| Crystal | System | Method | Remark | Result |
|---|---|---|---|---|
| oxygen interstitial close to the amorphous Al2O3/amorphous InGaZnO4 interface | 3.9 Å into the amorphous InGaZnO4 from interface 1, bonded to 1 Ga + 2 O at charge +2, bonded to 1 Ga + 2 In at charge -2 | HSE06 | one site in one model; its depth differs with its charge; this method missed its lab check | transition level above valence band of amorphous InGaZnO4 (+1/0) 1.26 eV; transition level below conduction band of amorphous InGaZnO4 (+1/0) 1.36 eV; transition level above valence band of amorphous Al2O3 (+1/0) 0.84 eV; transition level below conduction band of amorphous Al2O3 (+1/0) 4.60 eV |
| interstitial O near the interface of amorphous SiO2 on amorphous InGaZnO4 | 6.2 Å into the amorphous InGaZnO4 from interface 2, bonded to 1 In + 1 O + 1 Zn at charge +2, bonded to 2 Ga + 1 In + 1 Zn at charge -2 | HSE06 | one site in one model; the defect moves or rebonds away from this site; not converged with the cell's size; an unsure charge correction; this method missed its lab check | transition level above valence band of amorphous InGaZnO4 (+2/0) 1.33 eV; transition level below conduction band of amorphous InGaZnO4 (+2/0) 1.30 eV; transition level above valence band of amorphous SiO2 (+2/0) 2.51 eV; transition level below conduction band of amorphous SiO2 (+2/0) 4.97 eV |